When C15 Al2Ca [Fd-3m] (at 1.5 GPa) is calculated with DFT (PBEsol), the unit cell dimension a is 7.880 angstrom, the density is 2.553 g/cm^3, the ⟨dNN⟩ is 2.946 angstrom, the minimum first-shell distance around Ca is 3.267 angstrom, the maximum first-shell bond length around calcium is 3.412 angstrom and the volume change is -2.361 %. In experiments on Al2Ca (Cu2Mg type, Fd-3m) at ambient pressure, a = 8.038 Å. In experiments on Al2Ca (Fd-3m) at ambient pressure, the density is 2.405 g/cm³ (X-ray density). When a 2D slab of Cl2CrGaS2 (on the lattice of CrGaS2Br2) is calculated with DFT (PBEsol), the net magnetization is 0.5 μB/atom.